[SCAN] ZrPtGe2 (Pmn21), (010) surface, 12.5 Å film: work function φ = 3.86 eV
[SevenNet-0 (machine-learned potential)] SnSiS2Se2 (C2), Ga substituting for Si, under +3% of biaxial strain in the (001) plane ({110} on the underlying tetragonal axes), 1 in 5: energy of substitution = 0.47 eV
[LDA] trigonal Mo3N4W (P-3m1, no. 164), O-for-N substitution (next to 6 Mo), 25% O-doped: unit-cell parameter a = 2.800 angstrom, c-axis lattice parameter = 11.63 angstrom, mean dopant-site bond length (CN = 6) = 2.262 angstrom, atomic volume change ΔΩ/Ω0 = 1.371 %
[PBE] orthorhombic BaO3Zr (Cmmm, no. 65), neutral Zr monovacancy, 30-atom simulation cell, +0.8% equibiaxial strain parallel to (110): total spin magnetic moment of the cell = 4 Bohr magnetons, maximum spin magnetic moment on a single atom = 0.419 Bohr magnetons
[PBEsol] Sn3GeO8 (Cmmm), neutral Sn vacancy (site 1 of 2), 24-atom cell: maximum spin magnetic moment on a single atom = 0.433 Bohr magnetons
[PET-OMat-S (machine-learned potential)] CoNiAl2 (P21): V/N = 12.2 Å^3/atom
[PBE+D4] trigonal BaCd2P2(10-11) slab (P-3m1, no. 164), thickness t = 6.9 Å: valence band maximum below the vacuum level = 3.53 eV
[PBE] rhombohedral HgSeTeZn(11-20) slab (R3m, no. 160), thickness t = 6.6 Å: E_surf = 0.12 J/m^2